We ran HSE06 on TaBr₂Cl₂ (Immm, orthorhombic) and found that its calculated E_g (direct) is 2.15 eV, its calculated E_g^SOC is 2.10 eV and its calculated minimum vertical band gap in the presence of SOC is 2.12 eV.
We ran HSE06 on Na4CuAuAs2 (C2/m) and found that its calculated E_g (direct) is 1.09 eV, its calculated E_g^SOC is 0.97 eV and its calculated minimum vertical band gap in the presence of SOC is 1.04 eV.
We ran HSE06 on CeNa₂KCl₈ (P2/m, monoclinic) and found that its calculated E_g (direct) is 1.82 eV.
We ran HSE06 on HgCs₂Cl₂F₂ (I4/mmm, tetragonal) and found that its calculated E_g (direct) is 4.76 eV, its calculated E_g^SOC is 3.65 eV and its calculated minimum vertical band gap in the presence of SOC is 4.67 eV.